Crystal & Space group & Case & Theory & Result \\
\hline
tetragonal Sr$_2$HfSnO$_6$ & I4/m & - & PBEsol & lattice constant a 5.698 angstrom; lattice parameter c 8.221 angstrom; theoretical density 7.073 g/cc; mean nearest-neighbour distance 2.164 angstrom; minimum atomic pair distance r$_{min}$ 2.052 angstrom \\
InP (indium phosphide) & - & thin (110)-oriented layer, about 10 Å thick, with Sb for the outermost P & AM05 & VBM depth below vacuum 4.17 eV \\
tetrataenite (NiFe) & - & neutral interstitial C, under -4.5% of biaxial strain in the (001) plane, 32-atom cell & PBEsol & mean density of states in a window of roughly ±0.4 eV centred on E$_F$ 0.921 states/eV per atom; spin polarization P close to the Fermi level -11.94 %; net spin magnetic moment per cell 43.28 Bohr magnetons \\
tetragonal Mg$_2$SnSiN$_4$ & I$\bar{4}$ & O atom occupying a N lattice site, 1 in 16 & PBE & lattice constant a 4.731 angstrom; lattice parameter c 8.995 angstrom; mean distance between the dopant and the closest atom 1.717 angstrom; change in average atomic volume 0.885 % \\